Computed values

Cu3 Ni2 Zr1 (P6/mmm) | PET-OMat-S (machine-learned potential) | cell volume per atom 13.4 A^3/atom
In1 La1 Mg1 Se2 Te1 (Pm) | r2SCAN | cell volume per atom 34.2 A^3/atom
copper(I) perrhenate (CuReO<sub>4</sub>) (I4<sub>1</sub>cd) | PBEsol | cell volume per atom 14.8 A^3/atom
Au2 In1 Sn4 (R-3m) | r2SCAN | cell volume per atom 25.7 A^3/atom
defect chalcopyrite mercury selenogallate, +1% uniaxial strain along [001] | PBEsol | cell volume per atom 25.5 A^3/atom
Ni1 Rh1 Ti4 (P4/mmm), -2% biaxial strain in the (001) plane | PET-OMAD-S (machine-learned potential) | cell volume per atom 14.3 A^3/atom
Al4 As4 S1 Zn1 (R3m), -3.6% biaxial strain in the (0001) plane | PBEsol | cell volume per atom 21.0 A^3/atom
In3 Pd2 Pt1 Zr3 (P-62m) | PBEsol | cell volume per atom 19.1 A^3/atom